Simulation summary

Task: estimate the r2SCAN+D4 result for In5Al2P4As3 (space group R3m, no. 160) (+0.8% biaxial strain in the (0001) plane).
Answer: energy relative to the unstrained structure 1.464 meV/atom and half-trace of the in-plane stress tensor (compression negative) 1.159 GPa

Q: What does revTPSS give for Mg2CdZnO4 (space group P-4m2, no. 115) (at 8 GPa)?
A: The computed energy band gap is 1.42 eV.

Q: What does TM give for Rb2LuGaCl6 (space group R-3, no. 148)?
A: The effective mass of electrons is 0.81 mₑ.

Q: What does optB88-vdW give for Cu3Au3As2 (space group Fmmm, no. 69)?
A: The effective mass of electrons is 0.24 mₑ.